Computed values

Compound  Symmetry  Theory  Remark  Result
CsAgAl$_2$Br$_8$  P$\bar{3}$  r2SCAN+rVV10  -  field gradient Vzz (Al) -0.047 ×10²¹ V/m²; field gradient's asymmetry (Al) 0.00; quadrupole coupling size (Al) 0.167 MHz; highest NQR line (Al) 0.050 MHz
LiMgInF$_6$  P4$_2$nm  r2SCAN shifted to the HSE06 gap  -  refractive index at long wavelengths 1.43; electronic permittivity 2.05; refractive index at 589 nm 1.44; birefringence at long wavelengths 0.023; birefringence at 589 nm 0.023; Abbe number 95
IrZn$_2$Ge  P6$_3$/mmc  DFT (r2SCAN)  metallic, and in good metals electrons carry most of the heat  electronic thermal conductivity by Wiedemann Franz at 300 K (PBEsol) 38 W/(m K); bulk over shear modulus 2.68; longitudinal sound speed 4.63 km/s; transverse sound speed 2.31 km/s; mean sound speed 2.59 km/s; Debye temperature 310 K; minimum lattice thermal conductivity 0.83 W/(m K)
MnCuAu4  C2/m  DFT (r2SCAN)  -  bulk modulus 141 GPa
Cd2ZrF8·6H2O  C2/c  r2SCAN+rVV10  -  elastic constant (C11) 85.2 GPa; elastic constant (C12) 37.7 GPa; elastic constant (C13) 40.0 GPa; elastic constant (C22) 70.5 GPa; elastic constant (C23) 35.8 GPa; elastic constant (C33) 74.1 GPa
Ta$_3$Rh  P4/mmm  DFT (r2SCAN)  -  states at the Fermi level per eV per atom of its element (Ta 5d) 0.62; states at the Fermi level per eV per atom of its element (Rh 4d) 0.63
KTlSiTe$_2$S  C2/m  r2SCAN+rVV10  -  hole mass (along b) 0.19 m_e; hole mass (at 7° from a) 3.6 m_e; hole mass (at 7° from the normal to the ab plane) 16 m_e
CaYPdGa  Amm2  DFT (r2SCAN)  -  reflectance (450 nm) 53 %; reflectance (550 nm) 60 %; reflectance (633 nm) 61 %; reflectance (650 nm) 62 %
KTlReBr6  P-31c  r2SCAN+rVV10  -  electron mass (in the ab plane) 5.5 m_e; electron mass (along c) 20 m_e
fluor-topaz (Al$_2$SiO$_4$F$_2$)  -  DFT (r2SCAN)  -  electron effective mass 0.46 electron masses
Sc2Mn3Si4  P21/c  DFT (r2SCAN)  -  mean Bader basin volume (Sc) 10.6 Å³; mean Bader basin volume (Mn) 12.2 Å³; mean Bader basin volume (Si) 18.2 Å³
W$_3$IrB$_3$  Cmcm  DFT (r2SCAN)  -  formation energy -0.32 eV per atom
Rh$_2$ZrIn  Fm$\bar{3}$m  DFT (r2SCAN)  -  electrons per atom (filled shells, Rh 4d) 8.4; band centre from the Fermi level (filled shells, Rh 4d) -2.96 eV; electrons per atom (filled shells, Zr 4d) 2.8; band centre from the Fermi level (filled shells, Zr 4d) -3.20 eV; electrons per atom (filled shells, In 5s) 1.1; band centre from the Fermi level (filled shells, In 5s) -6.89 eV
barium fluorozirconate  R$\bar{3}$m  DFT (r2SCAN)  -  electrons per atom (filled shells, Ba 5p) 6.0; band centre from the valence band top (filled shells, Ba 5p) -8.47 eV; electrons per atom (filled shells, Zr 4d) 1.5; band centre from the valence band top (filled shells, Zr 4d) -2.48 eV; electrons per atom (filled shells, F 2p) 5.6; band centre from the valence band top (filled shells, F 2p) -1.41 eV
TiFePtAl  F$\bar{4}$3m  DFT (r2SCAN)  -  calculated band gap with spin-orbit coupling 0.00 eV
Ag$_4$TeO$_5$  I4/m  r2SCAN shifted to the HSE06 gap  -  refractive index at 589 nm (across c) 2.87; refractive index at 589 nm (along c) 2.25
tetragonal lead tin tetrafluoride  -  r2SCAN+rVV10  -  field gradient Vzz (Pb) 1.89 ×10²¹ V/m²; field gradient's asymmetry (Pb) 0.00; field gradient Vzz (Sn) -24.8 ×10²¹ V/m²; field gradient's asymmetry (Sn) 0.00
AgInSiS$_4$  I$\bar{4}$  hybrid DFT (HSE06)  -  calculated least direct gap 3.25 eV; calculated band gap with spin-orbit coupling 2.91 eV
Sc3Zr2Al3  Immm  DFT (r2SCAN)  -  formation energy -0.37 eV per atom
Au$_2$InTe$_4$  I4$_1$/amd  r2SCAN+rVV10  -  interband ε2 (0.5 eV) 3.9; interband ε2 (0.75 eV) 0.95; interband ε2 (1 eV) 1.6; interband ε2 (1.25 eV) 9.3; interband ε2 (1.5 eV) 13; interband ε2 (2 eV) 17
SmMg2Cu9  P6_3/mmc  DFT (r2SCAN)  -  interband ε2 (3 eV) 8.3; interband ε2 (5 eV) 5.9
Th2Zn17-type Gd$_2$Fe$_{17}$  -  DFT (r2SCAN)  -  permittivity at 633 nm (ε1) -0.57; permittivity at 633 nm (ε2) 21
AgBiOTe  P4/nmm  r2SCAN + spin-orbit coupling  -  valence spin splitting 0.00 meV; valence spin splitting coefficient α 0.00 eV Å; conduction spin splitting 0.00 meV; conduction spin splitting coefficient α 0.00 eV Å
NaCuZr2F11  P-1  r2SCAN shifted to the HSE06 gap  -  onset of direct absorption at 1 per μm 5.10 eV; calculated onset above band gap 0.01 eV; onset of direct absorption at 10 per μm 8.67 eV; direct absorption at 589 nm 0.00 per μm; efficiency of an ideal solar cell 0.5 μm thick by direct absorption 0.0 %